DFT results

Calculations on H-capped 4H-SiC(000-1) with 6.1 H per nm² swapped for F (one H on every top C before exchange) (0.98 nm² surface cell) with r²SCAN+rVV10 (remark: a rebuilt layer, which a real surface needn't reach; from a provisional projection; on the hexagonally stacked one of this polytype's two terraces) yield a mean ICOHP for F-Si pairs where the added F binds to 1 Si of -8.46 eV and a mean ICOBI per F–Si bond, added F with 1 Si neighbours of 0.65.
Calculations on α-quartz SiO2(10-10) with 7.6 vicinal silanols per nm², after replacing 0.8 OH per nm² by F (1.31 nm² surface cell) with r²SCAN+rVV10 (remark: from a provisional projection) yield a mean ICOHP for F-Si pairs where the added F binds to 1 Si of -8.73 eV and a mean ICOBI per F–Si bond, added F with 1 Si neighbours of 0.63.